DFT results

Crystal & Space group & Functional & Result \\
\hline
barium palladium fluoride BaPd2F11 & I4/mcm & DFT-r2SCAN & magnetic moment on the palladium atom 0.18 Bohr magnetons \\
Ni5Pt2 intermetallic & C2/c & DFT-r2SCAN & magnetic moment on the platinum atom 0.35 Bohr magnetons \\
thallium vanadium chloride TlV2Cl6 & C2/m & r2SCAN+U+rVV10 & magnetic moment on the vanadium atom 2.16 Bohr magnetons \\
lithium barium plutonium nitride LiBaPu2N4 & Cmcm & DFT-r2SCAN & magnetic moment on the plutonium atom 3.42 Bohr magnetons \\
sodium lithium molybdenum chloride Na2LiMoCl6 & R3 & r2SCAN+U & magnetic moment on the molybdenum atom 2.17 Bohr magnetons \\
potassium nickel uranium sulfide K2Ni2US4 & C2/m & DFT-r2SCAN & magnetic moment on the nickel atom 0.80 Bohr magnetons; magnetic moment on the uranium atom -1.68 Bohr magnetons \\
sodium technetium chloride Na3TcCl8 & C222 & r2SCAN+rVV10 & magnetic moment on the technetium atom 1.88 Bohr magnetons \\
IrCs2H4F10 & P2_1/c & DFT-r2SCAN & magnetic moment on the iridium atom 0.51 Bohr magnetons \\
Rb2CuMnS4 & Fddd & r2SCAN+rVV10 & magnetic moment on the copper atom -0.09 Bohr magnetons; magnetic moment on the manganese atom 2.11 Bohr magnetons; magnetic moment on the sulfur atom -0.04 Bohr magnetons \\
NiRh4Si2 & R-3m & DFT-r2SCAN & magnetic moment on the nickel atom 0.90 Bohr magnetons \\
calcium manganese plutonium oxide CaMn2PuO6 & Cm & r2SCAN+U & magnetic moment on the manganese atom 3.30 Bohr magnetons; magnetic moment on the plutonium atom 4.05 Bohr magnetons \\
cesium potassium plutonium bromide Cs2KPuBr6 & Fm-3m & r2SCAN+rVV10 & magnetic moment on the plutonium atom 4.77 Bohr magnetons \\
cesium lithium uranium bromide CsLiUBr6 & P-31c & r2SCAN+U & magnetic moment on the uranium atom 1.97 Bohr magnetons \\
Eu3Rh2B2N3 & I4/mmm & DFT-r2SCAN & magnetic moment on the rhodium atom -0.08 Bohr magnetons \\
BaVO(H2PO4)(PO4)·H2O & P2_1/c & r2SCAN+U & magnetic moment on the vanadium atom 0.72 Bohr magnetons \\
usovite-type Cr2CuCaBa2F14 & - & r2SCAN+U & magnetic moment on the copper atom -0.77 Bohr magnetons; magnetic moment on the chromium atom 2.38 Bohr magnetons \\